## non-crystalline InGaZnO4 formed by cooling at 3 kelvin per picosecond, O atom (neighbours Ga at 1.83 Å (which has 5 O), In at 2.11 Å (5 O), In at 2.20 Å (6 O)), defect-free, quenched sample 1, 1 eV broadening, energy scale calibrated to ZnO's measured peak
r2SCAN with a full core hole results
remark: such values missed their lab check; a learned potential made the glass
O K-edge absorption threshold (taken at a cross-section of 0.25 Mb): 531.81 eV
center of gravity of the O K-edge absorption from 528 to 548 eV: 538.18 eV
E_peak (O K-edge XAS, peak 1 of 2): 533.5 eV
position of the 2nd of 2 oxygen K-edge absorption peaks: 537.5 eV

## amorphous In-Ga-Zn oxide (In:Ga:Zn = 4:2:3), O atom (neighbours Zn at 1.86 Å (which has 4 O), Zn at 1.94 Å (4 O), In at 2.06 Å (4 O)), defect-free, quenched sample 3, 1 eV broadening, energy scale calibrated to ZnO's measured peak
LAK with a full core hole on r2SCAN geometries results
remark: such values missed their lab check; a learned potential made the glass
O K-edge absorption threshold (taken at a cross-section of 0.25 Mb): 531.50 eV
center of gravity of the O K-edge absorption from 528 to 548 eV: 538.42 eV
E_peak (O K-edge XAS, peak 1 of 3): 534.4 eV
position of the 2nd of 3 oxygen K-edge absorption peaks: 536.4 eV
O K-edge absorption peak energy (3rd of 3 peaks): 545.0 eV

## amorphous InGaZnO_x (In/Ga/Zn molar ratio 5/1/3), O atom (of a hydroxyl; neighbours Zn at 1.96 Å (which has 4 O), In at 2.20 Å (6 O), In at 2.63 Å (6 O); H at 0.997 Å; 1.0 Å from the defect) at interstitial H (charge +1; as a hydroxyl; nearest metals Zn at 2.4 Å, In at 2.5 Å, In at 2.8 Å, In at 3.0 Å and In at 3.1 Å), 1 eV broadening, energy scale calibrated to ZnO's measured peak
LAK with a full core hole on r2SCAN geometries results
remark: such values missed their lab check; a learned potential made the glass
O K-edge absorption threshold (taken at a cross-section of 0.25 Mb): 533.28 eV
center of gravity of the O K-edge absorption from 528 to 548 eV: 539.32 eV
position of the only O K-edge absorption peak: 538.6 eV

## amorphous In-Ga-Zn oxide (In:Ga:Zn = 3:1:1), O atom (neighbours Ga at 1.95 Å (which has 5 O), Zn at 2.00 Å (4 O), In at 2.10 Å (5 O), In at 2.35 Å (6 O)), defect-free, quenched sample 2, 1 eV broadening, energy scale calibrated to ZnO's measured peak
r2SCAN with half a core hole results
remark: such values missed their lab check; a learned potential made the glass
O K-edge absorption threshold (taken at a cross-section of 0.25 Mb): 532.01 eV
center of gravity of the O K-edge absorption from 528 to 548 eV: 538.68 eV
E_peak (O K-edge XAS, peak 1 of 2): 534.8 eV
position of the 2nd of 2 oxygen K-edge absorption peaks: 539.0 eV

## Ga2O3 in the amorphous state, O atom (neighbours Ga at 1.84 Å (which has 5 O), Ga at 1.93 Å (6 O), Ga at 2.12 Å (5 O), Ga at 2.15 Å (5 O)), defect-free, quenched sample 1, 1 eV broadening, energy scale calibrated to ZnO's measured peak
LAK with a full core hole on r2SCAN geometries results
remark: such values missed their lab check; a learned potential made the glass
O K-edge absorption threshold (taken at a cross-section of 0.25 Mb): 532.99 eV
center of gravity of the O K-edge absorption from 528 to 548 eV: 538.92 eV
E_peak (O K-edge XAS, peak 1 of 4): 534.8 eV
position of the 2nd of 4 oxygen K-edge absorption peaks: 538.8 eV
O K-edge absorption peak energy (3rd of 4 peaks): 540.5 eV
O K-edge XAS peak position (4th of 4 peaks): 542.9 eV

## amorphous InGaZnO_x (In/Ga/Zn molar ratio 5/1/6), O atom (neighbours Zn at 2.00 Å (which has 4 O), Zn at 2.19 Å (5 O), In at 2.19 Å (6 O), In at 2.21 Å (6 O)), defect-free, quenched sample 3, 1 eV broadening, energy scale calibrated to ZnO's measured peak
r2SCAN with half a core hole results
remark: such values missed their lab check; a learned potential made the glass
O K-edge absorption threshold (taken at a cross-section of 0.25 Mb): 531.37 eV
center of gravity of the O K-edge absorption from 528 to 548 eV: 538.13 eV
E_peak (O K-edge XAS, peak 1 of 2): 534.0 eV
position of the 2nd of 2 oxygen K-edge absorption peaks: 538.1 eV

## amorphous In-Ga-Zn oxide (In:Ga:Zn = 1:3:6), O atom (neighbours Ga at 1.76 Å (which has 3 O), In at 2.08 Å (5 O), Zn at 2.11 Å (4 O); 3.23 Å from the defect) at an O vacancy (charge +2; the missing O was bonded to 2 Ga and 2 Zn; nearest metals Zn at 2.4 Å, Ga at 2.4 Å, Zn at 2.5 Å, Ga at 3.0 Å and Zn at 3.1 Å), 1 eV broadening, energy scale calibrated to ZnO's measured peak
r2SCAN with a full core hole results
remark: such values missed their lab check; a learned potential made the glass
O K-edge absorption threshold (taken at a cross-section of 0.25 Mb): 530.95 eV
center of gravity of the O K-edge absorption from 528 to 548 eV: 538.41 eV
E_peak (O K-edge XAS, peak 1 of 4): 532.6 eV
position of the 2nd of 4 oxygen K-edge absorption peaks: 535.0 eV
O K-edge absorption peak energy (3rd of 4 peaks): 540.9 eV
O K-edge XAS peak position (4th of 4 peaks): 545.1 eV

## amorphous In-Zn mixed oxide with a molar In-to-Zn ratio of 1:1, O atom (neighbours Zn at 2.04 Å (which has 5 O), In at 2.06 Å (5 O), In at 2.09 Å (5 O), Zn at 2.10 Å (5 O)), defect-free, quenched sample 4, 1 eV broadening, energy scale calibrated to ZnO's measured peak
LAK with a full core hole on r2SCAN geometries results
remark: such values missed their lab check; a learned potential made the glass
O K-edge absorption threshold (taken at a cross-section of 0.25 Mb): 531.69 eV
center of gravity of the O K-edge absorption from 528 to 548 eV: 538.46 eV
E_peak (O K-edge XAS, peak 1 of 3): 535.4 eV
position of the 2nd of 3 oxygen K-edge absorption peaks: 538.9 eV
O K-edge absorption peak energy (3rd of 3 peaks): 541.9 eV